DFT results

DFT (PBEsol) gives Zn_Fe (site 3 of 3) in MnFe₃B₄ (space group Pmm2, no. 25) (on 1 of 12 sublattice sites) a substitution energy of 2.12 eV.

DD-r²SCANH predicts that NaO₂Br (space group P2₁/c, no. 14) has a calculated widest gap near the Fermi level of 5.340 eV and a calculated gap between filled and empty levels of 5.340 eV.

HSE06 hybrid DFT predicts that ZnBi₂O₄ (space group C2/m, no. 12) has a calculated smallest direct gap of 3.477 eV.

r²SCAN+SOC gives La_Ba in BaAg₆P₂ (space group P4/mmm, no. 123) (on 1 of 4 sublattice sites) a density of states within about 0.4 eV of the Fermi level of 0.302 states/eV per atom.

DD-r²SCANH gives a neutral Ti-on-K antisite (site 1 of 2) in K2TiWN4 (space group I-4) (40-atom cell) a calculated gap between filled and empty levels of 0.000 eV, a net spin moment of the cell of 3 μB and a largest spin moment on one atom of 1.676 μB.

r2SCAN meta-GGA gives neutral Si_Sn (site 5 of 6) in Sn₆GeSi₅ (space group Pm, no. 6) (supercell size: 24 atoms) a density of states within about 0.4 eV of the Fermi level of 0.049 states/eV per atom.

HSE06 hybrid DFT gives the (100) surface of Sc4TiO4Se4 (space group C2/m) (13.1 Å film) an ionization potential of 4.06 eV.

MACE-MPA-0 (machine-learned potential) gives Pt₄Pd₃ (100) (space group Immm, no. 71) (6.9 Å thin film) a surface energy of 1.87 J/m².

r²SCAN+rVV10 gives Sc₂In₂GaN₅ (010) (space group Immm, no. 71) (6.8 Å thin film) a calculated band gap of 0.98 eV.

r2SCAN meta-GGA predicts that W2Mo3S9Se (space group Cm) (remark: doubtful: it includes the strain energy of another functional's geometry) has an energy of formation of -0.93 eV per atom.

As measured, Bi2Se2Te (R-3m) has a formation enthalpy of -128 kJ/mol. r2SCAN meta-GGA gives Bi₂Se₂Te (space group Immm, no. 71) an energy of formation of -0.29 eV per atom.

HSE06 hybrid DFT predicts that Fe_Mn in Cs₂MnSnTe₄ (space group P-1, no. 2) (on 1 of 4 sublattice sites) (remark: doubtful: it includes the strain energy of another functional's geometry) has a substitution energy of 0.79 eV.

PET-MAD-S 1.6 (machine-learned potential) predicts that Tl₃SeF (010) (space group P2₁/m, no. 11) (4.2 Å thin film) has a surface energy of 0.13 J/m².

HSE06 hybrid DFT predicts that K₂H₆SnO₆ (space group R-3, no. 148) has a calculated widest gap near the Fermi level of 5.708 eV and a calculated gap between filled and empty levels of 5.708 eV.

r²SCAN+SOC predicts that IrGe₂ (110) (space group Fm-3m, no. 225) (8.4 Å thin film) has a calculated band gap of 0.00 eV.

r²SCAN+rVV10 gives ZrSnPtSe₄S₂ (space group Cm, no. 8) a mean electron mass of 0.79 electron masses.